DFT results

HSEsol predicts that the (100) surface of AgCuO [P4322] (8.8 Å film) has a calculated band gap of 0.67 eV.

PBE predicts that Pt2GeSi [Pmc21, #26] has a lattice constant a of 3.688 Å, a lattice constant b of 6.098 Å, a lattice constant c of 5.748 Å, a density of 12.61 g/cm³, a mean distance to the nearest neighbour of 2.450 Å and a shortest distance between two atoms of 2.406 Å.

When LiCl (Fm-3m) is measured, the electronic permittivity is 2.79 (low temperature) and the refractive index is 1.662 (NaCl type, at 589 nm, 291 K). PBEsol predicts that B1 LiCl has a mean electronic relative permittivity of 3.069, a long-wavelength refractive index (mean over directions) of 1.752 and a birefringence (extraordinary less ordinary index) of 0.000.

MACE-MPA-0 (machine-learned potential) predicts that neutral H at an interstitial site (H_i) in sinoite (Si2N2O) (40-atom cell, μ_i = μ_i(pure element)) has a formation energy of 2.46 eV.

PBE gives the (10-10) face of α-Ta2C (thickness t = 16.1 Å) (remark: doubtful: it includes the strain energy of another functional's geometry) a surface energy of 3.64 J/m².

PET-OMat-S (machine-learned potential) gives neutral Br on the Ag site (BrAg) in NaAgClBr [R3m, #160] (28-atom cell, μ_i = μ_i(pure element)) a formation energy of 0.98 eV.

RPBE predicts that the (110) face of ZrS [P4/nmm, #129] (thickness t = 10.2 Å) has a density of states within about 0.2 eV of the Fermi level of 0.589 states/eV per atom.

PBEsol gives the (110) face of Fe2NiSi [F-43m, #216] (thickness t = 3.9 Å) a work function of 4.86 eV.

rVV10 gives a sheet of W2MoS4Se2 [Cm, #8] (2-layer slab) (remark: doubtful) an electron affinity of 4.55 eV.

r2SCAN predicts that vacancy-ordered double perovskite Rb2ZrCl6 [Fm-3m] has a formation energy of -2.29 eV per atom.

PBEsol gives Si substituting for N (SiN) (site 2 of 6) in InAlN2 [P3m1, #156] (1-in-18 replacement) a lattice constant a of 3.363 Å, a lattice constant c of 16.51 Å, a mean distance from the doped site to its 4 nearest neighbours of 2.367 Å and a change in volume per atom of 4.408 %.

revPBE+D3(BJ) predicts that LuIn3 [Pm-3m] (remark: doubtful) has a mean Fermi velocity of 7.277 10⁵ m/s.